When Al(CH3CH(CH2)CH3)(hfac) adsorbed on Al/Cu-terminated η2-CuAl(001) (axes b < c < a) (hfac: hexafluoroacetylacetonate) is calculated with rev-vdW-DF2, the smallest bond length between Al of the adsorbate and Cu of the surface is 2.39 angstrom, the shortest Al(adsorbate)–Al(surface) bond length is 2.90 angstrom, the smallest bond length between O of the adsorbate and Al of the surface is 1.91 angstrom, the smallest bond length between C of the adsorbate and Al of the surface is 2.17 angstrom, the Al–C bond distance in the adsorbate is 1.97 angstrom and the maximum C–C bond distance in the adsorbate is 1.54 angstrom.